{"formula": "ILaO9V2", "sg": "Pbcm, orthorhombic", "case": "O-site N, 4d site at (0.46, 0.78, 0.25)", "xc": "r2SCAN with HSE06 band edges", "remark": "further charges may be stable", "emission width at 300 K (electron capture at charge 0) [eV]": 0.64}
{"formula": "Br3In", "sg": "R-3, rhombohedral", "case": "Br-site S", "xc": "r2SCAN+rVV10 with HSE06 band edges", "emission width at 300 K (electron capture at charge 0) [eV]": 0.44}
{"formula": "BaSr3Ti4O12", "sg": "I4mm", "case": "Ti vacancy", "xc": "r2SCAN with HSE06 band edges", "remark": "further charges may be stable; By its imaginary polar vibration the perfect crystal would distort at 0 K, and these numbers are for the undistorted form", "emission width at 300 K (electron capture at charge +1) [eV]": 0.79}
{"formula": "pyrite-type MgTe2", "case": "Te-site I", "xc": "r2SCAN+rVV10 with HSE06 band edges", "emission width at 300 K (hole capture at charge -1) [eV]": 0.29}
{"formula": "Ba4O10Zr3", "sg": "I4/mmm, tetragonal", "case": "vacancy on the Ba sublattice, at (0, 0, 0.3) on a 4e lattice site", "xc": "r2SCAN with HSE06 band edges", "remark": "further charges may be stable", "emission width at 300 K (electron capture at charge -1) [eV]": 0.68}
{"formula": "CaCuFS", "sg": "P4/nmm, tetragonal", "case": "interstitial H", "xc": "r2SCAN with HSE06 band edges", "emission width at 300 K (hole capture at charge -1) [eV]": 0.48}
{"formula": "BeP4Si2Zn", "sg": "I-4, tetragonal", "case": "Si-site As, 2d site at (0, 0.5, 0.75)", "xc": "r2SCAN with HSE06 band edges", "emission width at 300 K (hole capture at charge 0) [eV]": 0.25}
{"formula": "AlNO2Zn2", "sg": "Cmc2_1, orthorhombic", "case": "N-site C", "xc": "r2SCAN with HSE06 band edges", "remark": "further charges may be stable", "emission width at 300 K (hole capture at charge -1) [eV]": 0.53}
{"formula": "B2K2O6Zr", "sg": "R-3m, rhombohedral", "case": "vacancy on the K sublattice", "xc": "r2SCAN with HSE06 band edges", "remark": "further charges may be stable", "emission width at 300 K (electron capture at charge 0) [eV]": 0.73}
{"formula": "As4MgSn2Zn", "sg": "I-4, tetragonal", "case": "vacancy on the As sublattice", "xc": "r2SCAN+rVV10 with HSE06 band edges", "emission width at 300 K (hole capture at charge -1) [eV]": 0.20}
{"formula": "Al2B2F2O6Sn", "sg": "I4_1/amd, tetragonal", "case": "F-site S", "xc": "r2SCAN with HSE06 band edges", "emission width at 300 K (electron capture at charge 0) [eV]": 0.67}
{"formula": "Cu2CdSiTe2S2", "sg": "Fmm2", "case": "In on Cd's site", "xc": "r2SCAN with HSE06 band edges", "emission width at 300 K (hole capture at charge 0) [eV]": 0.34}